Simulation summary

- GaAl3N4 (space group #215), at 600 K: r2SCAN κ_lat 50 W m-1 K-1, lattice thermal conductivity κl in the absence of isotopic disorder 50 W m-1 K-1, lattice thermal conductivity including grain-boundary scattering (100 nm grains) 27 W m-1 K-1, lattice thermal diffusivity αL 15 mm²/s, isochoric heat capacity per unit volume 3.40 MJ/(m³ K), specific-heat-weighted anharmonic phonon linewidth in percent of frequency 0.64
- PbTa2V2O11 (space group R-3m), holes: HSE06 + spin-orbit coupling 900 K Seebeck coefficient when doped to 1e+18 carriers per cubic centimeter 812 uV/K, 900 K Seebeck coefficient when doped to 1e+19 carriers per cubic centimeter 614 uV/K, 900 K Seebeck coefficient when doped to 1e+20 carriers per cubic centimeter 417 uV/K, 900 K Seebeck coefficient when doped to 1e+21 carriers per cubic centimeter 228 uV/K